compound, system, method, shortest N–Ir interatomic distance [Å], QTAIM (Bader) atomic charge of the N solute [e], expansion normal to the boundary relative to the clean boundary [Å]
N impurity at the fcc Ir Σ9 (221)[1-10] symmetric tilt GB, "interstitial solute, 2.25×10¹⁴ atoms/cm²", r2SCAN meta-GGA, 2.03, -0.90, 0.08